DFT results

crystal & symmetry & system & theory & remark & result \\
\hline
α-Bi$_{2}$Te$_{3}$ & - & point defect Rh$_{Bi}$, growth conditions chosen to minimise the dopant's formation energy, chemical potentials of -0.8 eV (Rh) and -0.2 eV (Bi) referenced to the elements & r2SCAN+rVV10 with HSE06 band edges & the defect may not keep this charge in a larger cell; not checked against measurements & formation energy with Fermi level at valence band top (charge -1) 2.08 eV; formation energy with Fermi level at valence band top (charge -2) 3.28 eV \\
monoclinic As$_{2}$Se$_{3}$ & #14 & point defect Au$_{As}$, Wyckoff site 4e with 3 Se neighbors at an average distance of 2.43 Å, under the growth conditions most favorable to the defect, Δμ_Au = -0.18 eV and Δμ_As = -0.34 eV relative to the elemental phases & r2SCAN+rVV10 with HSE06 band edges & a lower state may be missing; not checked against measurements & formation energy with Fermi level at valence band top (charge +1) 1.02 eV; formation energy with Fermi level at valence band top (charge 0) 1.35 eV \\
CuAu-ordered GaAlAs2 & P-4m2 & interstitial Pd, an ordered alloy, in the growth that favours it most, with chemical potentials relative to the elements of -0.75 eV for Pd & r2SCAN with HSE06 band edges & a lower state may be missing; the defect may not keep this charge in a larger cell; an unsure finite-size correction; not checked against measurements & formation energy with Fermi level at valence band top (charge +3) 2.52 eV \\
ordered Mg$_{0.25}$Zn$_{0.75}$Se & #215 & point defect Ga$_{Zn}$, ordered alloy, under the most favorable growth conditions for the defect, Δμ_Ga = 0 eV and Δμ_Zn = -0.32 eV relative to the elemental phases & r2SCAN with HSE06 band edges & not checked against measurements & formation energy with Fermi level at valence band top (charge +1) -1.32 eV; formation energy with Fermi level at valence band top (charge -1) 3.85 eV; formation energy with Fermi level in mid gap -0.01 eV \\
Dy$_{2}$O$_{3}$ & #206 & point defect Ag$_{i}$, growth conditions chosen to minimise the dopant's formation energy, Ag chemical potential 0 eV referenced to the element & r2SCAN with HSE06 band edges & a lower state may be missing; an unsure finite-size correction; the guest's 4f shell is frozen; not checked against measurements & formation energy with Fermi level at valence band top (charge +3) -1.24 eV \\
alpha-CaF$_{2}$ & - & point defect C$_{F}$, growth conditions chosen to minimise the dopant's formation energy, chemical potentials of 0 eV (C) and -6.02 eV (F) referenced to the elements & r2SCAN with HSE06 band edges & an unsure finite-size correction; not checked against measurements & formation energy with Fermi level at valence band top (charge +5) -11.17 eV; formation energy with Fermi level at valence band top (charge +3) -6.57 eV; formation energy with Fermi level at valence band top (charge -3) 29.62 eV \\
ordered GeSe$_{0.25}$S$_{0.75}$ & #2 & point defect I$_{Se}$, ordered alloy, under the most favorable growth conditions for the defect, Δμ_I = -1.06 eV and Δμ_Se = -0.48 eV relative to the elemental phases & r2SCAN+rVV10 with HSE06 band edges & not checked against measurements & formation energy with Fermi level at valence band top (charge +1) 0.86 eV; formation energy with Fermi level in mid gap 1.67 eV \\
luzonite Ga3AlAs4 & P-43m & Re on Ga's site, an ordered alloy, in the growth that favours it most, with chemical potentials relative to the elements of 0 eV for Re and -0.75 eV for Ga & r2SCAN with HSE06 band edges & not checked against measurements & formation energy with Fermi level at valence band top (charge +2) 2.03 eV; formation energy with Fermi level at valence band top (charge +1) 2.06 eV; formation energy with Fermi level at valence band top (charge 0) 2.53 eV; formation energy with Fermi level at valence band top (charge -1) 4.16 eV; formation energy with Fermi level in mid gap 2.53 eV \\
cubic SrTiO$_{3}$ & #221 & point defect Ir$_{Ti}$, Δμ$_{i}$ = 0 for all elements, relative to the elemental phases & HSE06 hybrid DFT & not converged with the cell's size; a hybrid suits this metal reservoir poorly; not checked against measurements & formation energy with Fermi level at valence band top (charge +3) 4.50 eV \\
cubic Y$_{2}$O$_{3}$ & #206 & point defect Sr$_{Y}$, 8a site, 6-fold coordinated by O, average neighbour distance 2.28 Å, at the chemical potentials giving the lowest formation energy, μ_Sr = -4.89 eV and μ_Y = -8.04 eV referenced to the elements & r2SCAN with HSE06 band edges & not checked against measurements & formation energy with Fermi level at valence band top (charge +1) 1.34 eV \\
α-TeO$_{2}$ & #92 & point defect P$_{O}$, growth conditions chosen to minimise the dopant's formation energy, chemical potentials of -4.32 eV (P) and -1.58 eV (O) referenced to the elements & r2SCAN with HSE06 band edges & not checked against measurements & formation energy with Fermi level at valence band top (charge +3) -1.19 eV; formation energy with Fermi level at valence band top (charge +2) 1.05 eV; formation energy with Fermi level at valence band top (charge +1) 2.84 eV; formation energy with Fermi level at valence band top (charge 0) 6.21 eV; formation energy with Fermi level in mid gap 4.92 eV \\
rhombohedral BaTiO$_{3}$ & #160 & point defect Zr$_{Ba}$, Δμ$_{i}$ = 0 for all elements, relative to the elemental phases & HSE06 hybrid DFT & not converged with the cell's size; a hybrid suits this metal reservoir poorly; not checked against measurements & formation energy with Fermi level at valence band top (charge +1) -1.87 eV \\